Computed values

monoclinic zirconium dioxide, substitutional Sr impurity at the Zr site paired with a substitutional Ta impurity at the Zr site (SrZr–TaZr), charge 0, spin 1/2, about C1 symmetry, nucleus: Ta with 7 O at 1.86 to 2.26 Å, part of the defect, 3.92 Å from the atom with the most spin
functional: DD-PBE0 on HSE06 geometries
remark: transition-metal guests' couplings missed their lab check; this charge is never the stable one; the isotropic part lacks core polarization
anisotropic hf constant b(¹⁸¹Ta) (defined by A∥ = a + 2b): 0.11 MHz

α-Al2O3 (R-3c), Ta on Al's site, charge -1, spin 3/2, about C3 symmetry, nucleus: Ta with 6 O at 2.11 to 2.16 Å, part of the defect and with the most spin
functional: DD-PBE0 on HSE06 geometries
remark: transition-metal guests' couplings missed their lab check; the orbital term is left out, and may be large; the isotropic part lacks core polarization
anisotropic hf constant b(¹⁸¹Ta) (defined by A∥ = a + 2b): -0.63 MHz